DFT results

CoRh (space group P4/mmm); PET-OMat-S (machine-learned potential); bulk modulus: 68 GPa
RhIrBaB₂ (space group I4̄m2); PBEsol; bulk modulus: 103 GPa
HgCdZnS₃ (space group Cc); r2SCAN; bulk modulus: 65 GPa
RuP (space group C2/m); PET-OMat-S (machine-learned potential); bulk modulus: 203 GPa
Ag₄PtNb (space group P2/m); r2SCAN; bulk modulus: 145 GPa
Cd₂PbCs₂Se₄ (space group C2/m); PET-OMAD-S+D3(BJ) (machine-learned potential); bulk modulus: 30 GPa
Ti4Mo4C3N5 (space group P3m1); MACE-MPA-0 (machine-learned potential); bulk modulus: 334 GPa
Al₃MnZr₃Si₂ (space group P6̄2m); PBEsol; bulk modulus: 138 GPa
Hf4MnFe3 (space group P4/mmm); r2SCAN; bulk modulus: 87 GPa
ZrSiO₄ (space group I4₁/amd); MACE-MPA-0+D3(BJ) (machine-learned potential); bulk modulus: 209 GPa [experimental value: bulk modulus = 227.98 GPa (zircon, single crystal, 298 K, adiabatic, Hill average from single-crystal elastic constants, ultrasonic pulse)]
Al₃PdY₃Si₂ (space group P6̄2m); PET-OMat-S (machine-learned potential); bulk modulus: 93 GPa
Ni₄Rh₃ (space group I4/mmm); PBEsol; bulk modulus: 243 GPa